* amorphous HfO2 on amorphous SiO2, Hf atom (bonded to 7 O at 2.01 to 2.37 Å; 4.6 Å from the defect's centre; 0.3 Å into the amorphous HfO2 from the interface) at interstitial H (charge +1; 1.3 Å into the amorphous HfO2 from the interface) in a stack: r²SCAN ΔSCF on HSE06 geometries (remark: atoms' shifts narrowly missed their lab check; one small model of the interface; includes a wider rearrangement of the stack; the frozen core made Hf's shifts 21% too large in test molecules) Hf 4f binding energy shift with respect to the same atom without the defect 0.30 eV